DFT results

At the r²SCAN+rVV10 level, the reaction HfCp(NMe2)3 → C11H22HfN3* + H* (by C-H scission; HfCp(NMe2)3 = (cyclopentadienyl)tris(dimethylamido)hafnium) at a full inhibitor layer of acetic acid (bound by AcOH → C2H3O2* + ½ H2; 7.6 per nm²) on bare Ru(0001) (1.57 nm² cell) (remark: not checked against measurements; from a constrained structure, not a true saddle; the inhibitors move aside, over an unknown barrier) shows a TS energy relative to separated reactants of 3.81 eV, a ΔE‡ (from the adsorbed state) of 4.40 eV and a shift of the transition-state energy by the inhibitor, inhibited less uninhibited surface, each at its best site of 6.86 eV. According to PBE0-D3(BJ)//ωB97X-D3(BJ), the gas-phase DI process e⁻ + P(NH2)3 → 2e⁻ + P(NH2)2⁺ + NH2 (remark: not checked against measurements) has a thermodynamic energy threshold E_thr at 0 K of 9.49 eV. According to r²SCAN+rVV10, the clean Ir(100) surface after uptake of 6.8 H atoms/nm² (in-plane supercell area: 1.18 nm2) (remark: from a provisional projection) has a mean H-Ir ICOHP for added H bonded to 2 Ir of -2.24 eV and a mean ICOBI per H–Ir bond, added H with 2 Ir neighbours of 0.32. According to r²SCAN, a tantalum interstitial (Ta_i) in cubic Y2O3 (space group No. 206) (remark: the spin is unsure; a lower state may be missing) has a number of unpaired electrons in the -1 charge state of 0.0, a local magnetic moment on the Ta atom in charge state +4, within its PAW sphere of 0.51 Bohr magnetons, a local magnetic moment on the Ta atom in charge state +3, within its PAW sphere of 1.10 Bohr magnetons, a local magnetic moment on the Ta atom in charge state +2, within its PAW sphere of 1.63 Bohr magnetons, a local magnetic moment on the Ta atom in charge state +1, within its PAW sphere of 1.04 Bohr magnetons and a local magnetic moment on the Ta atom in charge state 0, within its PAW sphere of 0.43 Bohr magnetons. According to r²SCAN ΔSCF on r²SCAN+rVV10 geometries, a C atom (bonded to 3 H and Si; one of 6 alike) of intact adsorbed SiMe3(NHSiMe3) on pristine RuAl (110) facet (areal coverage of 1.00 per square nanometer) (remark: not checked against measurements; at best metastable, as a reacted form is lower) has an initial-state part of the C 1s shift (relative to C bonded to 3 H and Si in gaseous SiMe3(NHSiMe3), after adding the adsorbate-free surface's work function) of 1.05 eV. According to rev-vdW-DF2, Re on W's site in free-standing monolayer WSe2 (2H) under 2% biaxial compression has a thermodynamically stable charge state with the Fermi level at mid-gap of 1 e. According to PBE0-D3(BJ)/SMD//B3LYP-D4, the aqueous oxidation of the Si-Si bond of SiF2-Si on an edge of a ten-atom cage cut from silicon and capped with H, as on a (100) face (a cluster model of silicon) by H2O2 (3 further explicit waters, etchant at 1 mol/L, multistep oxidation) (remark: this method missed its lab check) has a G_rel of the reactant complex (RC) at 25 °C, with the infinitely separated reactants set to zero of 38.3 kJ/mol, a Gibbs free energy change for forming the intermediate adduct from the separated reactants at 25 °C of 40.6 kJ/mol, a free energy of the second transition state (Si–O bond forming, Si–Si and O–O bonds breaking, hydrogen transfer) with respect to the isolated reactants at 25 °C of 48.3 kJ/mol and a Gibbs free energy of the product complex relative to the separated reactants at 25 °C of -472.1 kJ/mol. At the PBE0-D3(BJ)/SMD//B3LYP-D4 level, the aqueous cleavage of the Si-N bond of Si(NH2)2F-NHSiH3 (a cluster model of silicon nitride) by F⁻ (2 further explicit waters, etchant at 1 mol/L, associative path) (remark: this method missed its lab check; ωB97M-V's Si-N barriers are far below those from measured etch rates) shows an activation free energy at 25 °C (largest rise from the reactants or any earlier minimum, on or off the pathway) of 74.7 kJ/mol and a base-10 logarithm of the per-bond Eyring rate in s⁻¹ at 25 °C and an etchant concentration of 1 mol L⁻¹ of -0.3. According to a collision-limit estimate on ωB97M-V//PBE0-D3(BJ), the gas-phase reaction BiH2(OiPr) → BiH2 + OiPr (remark: not checked against measurements) has an upper-bound log10 k(p→∞) at 200 °C, with k in s⁻¹ of -6.9, an upper-bound log10 k(p→∞) at 300 °C, with k in s⁻¹ of -2.5 and an upper-bound log10 k(p→∞) at 400 °C, with k in s⁻¹ of 0.5. At the PBE0-D3(BJ) level, the gas-phase reaction Si(iPr)4 → SiH(iPr)3 + propene shows a magnitude of the imaginary vibrational frequency at the first-order saddle point of 856 1/cm, a d(C-H) of the breaking bond in the transition state of 1.479 Å, a d(Si-C) of the breaking bond in the transition state of 2.382 Å and an internuclear distance of the partially formed Si-H bond in the activated complex of 1.629 Å. According to B2GP-PLYP-D3(BJ)//ωB97X-D3(BJ), the gas-phase dissociative electron attachment e⁻ + BMe2(O2CH) → BMe2 + O2CH⁻ (remark: not checked against measurements) has a thermodynamic energy threshold E_thr at 0 K of 2.13 eV. According to harmonic transition-state theory on RPBE//rev-vdW-DF2, the reaction C2H6* → C2H5* + H* on Si-terminated NbSi2(10-12) (remark: the reactant is unbound in this method, so this means little) has a log10 of the forward rate constant in s⁻¹ at 200 °C of -2.7, a log10 of the forward rate constant in s⁻¹ at 300 °C of -0.4 and a log10 of the forward rate constant in s⁻¹ at 400 °C of 1.3. According to r²SCAN, O_i defect in amorphous Ga-Zn oxide, cation ratio Ga:Zn = 1:1 (site with a peroxo group for q = 0, binding Ga (1.88 Å) and Zn (1.99 Å) through one O, and two Zn (1.98, 1.98 Å) through the other) (remark: a learned potential made the glass; not checked against measurements, and a related check on crystals missed; one site in one model) has a (0/2−) CTL above the VBM of 0.55 eV. At the HSE06-D3(BJ)//r²SCAN+rVV10 level, the etch step (*Ge)(*GeH)(*Si)Si(OH) + HF(g) → (*Ge)(*GeH)(*Si)SiF + H2O(g) (HF replacing OH) on dimerized Si0.5Ge0.5(100) with OH at the Si end and H at the Ge end of each dimer, on alternating sides of the row (Si site with initial bond lengths Si–O 1.66 Å, Si–Si 2.36 Å, Si–Ge 2.40 and 2.47 Å, cleavage of the 1.66 Å bond, 1.22 nm² surface cell) (remark: r2SCAN+rVV10 missed its lab check on barriers; one random arrangement of the alloy) shows an intrinsic activation barrier (referenced to the adsorbed reactants) of 1.20 eV, a barrier height relative to the separated reactants of 0.56 eV and a transition-state energy relative to the adsorbed products of 1.20 eV. At the HSE06-D3(BJ)//r²SCAN+rVV10 level, the ligand transfer F* + Sn(acac)2 → acac* + SnF(acac), which hands acac to a top Al atom (originally bonded to 5 F) on α-AlF3(01-12) at its fivefold-coordinated site (in-plane supercell area: 1.92 nm2) (remark: r2SCAN+rVV10 missed its lab check on barriers; a higher saddle may lie on the way; a lower path may exist; the saddle covers only a later part of the step; the saddle may be that of another motion) shows a forward activation energy, relative to the initial state (IS) of 0.36 eV, a TS energy relative to separated reactants of -1.78 eV and a highest overall barrier between any state and a later state, with the desorption step counted of 1.00 eV. According to r²SCAN+rVV10, an Ir monomer on bare TiC(100) has a nearest C neighbor distance at the minimum-energy binding site of 2.04 Å, a vertical distance above the outermost atom of the clean surface, at the minimum-energy site of 1.58 Å, a Bader charge at the preferred adsorption site of -0.14 e and an absolute value of the Hirshfeld-projected spin moment on the adatom, most stable site of 0.00 Bohr magnetons.